We ran B2GP-PLYP-D3(BJ)//ωB97X-D3(BJ) on the gas-phase ion-pair formation e⁻ + HfCl(NMe2)3 → Hf(NMe2)3⁺ + Cl⁻ + e⁻ (remark: not checked against measurements) and found that its thermochemical threshold at 0 K is 7.38 eV. When H⁻ formation from gaseous GeHCl2 by electron-induced ion-pair dissociation, leaving GeCl2⁺ is calculated with B2GP-PLYP-D3(BJ)//ωB97X-D3(BJ) (remark: not checked against measurements), the thermochemical threshold at 0 K is 10.81 eV. We ran ωB97M-V//ωB97X-D3(BJ) on the gas-phase dissociative electron attachment e⁻ + AlH(OtBu) → Al(OtBu) + H⁻ (remark: not checked against measurements) and found that its thermochemical threshold at 0 K is 0.52 eV. We ran ωB97M-V//ωB97X-D3(BJ) on the gas-phase dissociative electron attachment e⁻ + FeCpH(CO)2 → FeH(CO)2⁻ + Cp (remark: not checked against measurements; the double hybrid and the other functionals disagree; spin-contaminated) and found that its thermochemical threshold at 0 K is 2.47 eV.